Calculated properties

* amorphous InGaZnO_x (In/Ga/Zn molar ratio 3/2/1), Zn atom (bonded to 5 O; 3.95 Å from the defect) at an O vacancy with one H 6.8 Å away (charge +1; as H on metal; the missing O was bonded to 2 In, 1 Ga and 1 Zn; the metals nearest to the vacant site are Zn at 1.9 Å, In at 1.9 Å, Ga at 2.3 Å, In at 2.5 Å and In at 3.4 Å): HSE06 on r²SCAN geometries (remark: such values missed their lab check; a learned potential made the glass; includes a lasting rearrangement of the glass) nuclear quadrupole coupling constant C_Q of ⁶⁷Zn -25.4 MHz
* monoclinic hafnium dioxide (P21/c), Al_Hf-Ta_Hf pair, charge -1, spin 1/2, about C1 symmetry, nucleus: O with 1 Al at 2.10 Å, 2 Hf at 2.15 to 2.36 Å and 1 Ta at 2.23 Å, 2.23 Å from the atom with the most spin: HSE06 ¹⁷O isotropic hyperfine coupling constant 0.49 MHz, ¹⁷O anisotropic hfi parameter (A∥ − a)/2 -3.51 MHz, quadrupolar coupling constant χ of oxygen-17 1.66 MHz, η_EFG 0.86, Voronoi spin population of the atom 0.031 electrons, p-projected spin magnetization within the atom's PAW sphere 0.006 electrons
* Ge dangling bond back-bonded to two Ge and one O near the HfO2/Ge(001) interface, 0.4 Å into the Ge from interface 2, the lower (001) face of Ge against HfO2, total charge -1, reaction: Ge-H + H in a bond of the channel → bare Ge + H2: HSE06 (remark: one path at one site in one model; the bonds that change differ from those named; may include a change elsewhere in the stack; not checked against measurements) energy of the transition state relative to the neutral dangling bond alone, H2 in the gas and an electron at the conduction edge of Ge 1.20 eV
* a bilayer of GaSe-type In2SSe (Se-In-In-S from the bottom) on GaSe-type In2SSe (S-In-In-Se from the bottom) in AbbA BccB stacking, sites lettered from the bottom, anions in capitals: HSE06 on r²SCAN+rVV10 geometries (remark: not checked against measurements) ⟨φ⟩_top − ⟨φ⟩_bottom (layer averages of the electrostatic potential at the atoms) -5.2 mV